Calculated properties

Within DD-PBE0 on HSE06 geometries, the H_{i}-V_{B} associate in cubic BN (charge +1, spin 3/2, about C3v symmetry, nucleus: B with 4 N at 1.55 to 1.56 Å, 3.12 Å from the atom with the most spin, mean of 3 alike) (remark: a state with opposed spins is lower; not HSE06's ground state) is found to have a ¹¹B isotropic HFCC of -1.04 MHz, a ¹¹B anisotropic hyperfine constant b (A∥ = a + 2b) of 0.47 MHz, an e²qQ/h for ¹¹B of 0.26 MHz and an atomic spin population (Voronoi partitioning) of 0.000 electrons.